Calculations on neutral antisite Hf on the Si sublattice (Hf_Si) (site 2 of 2) in tetragonal ordered Hf0.5Zr0.5SiO4 in I-4m2 (36-atom cell, chemical potentials of the pure elements) with PBEsol (remark: doubtful) yield a formation energy E_f of 1.33 eV.

With LDA+U, we obtain for an Ag-on-Zn substitution (Ag_Zn) in tetragonal ordered Mg0.5Zn0.5O in P-4m2 (sublattice concentration 1/8) a net spin magnetic moment per cell of 1 Bohr magnetons and a maximum spin magnetic moment on a single atom of 0.310 Bohr magnetons.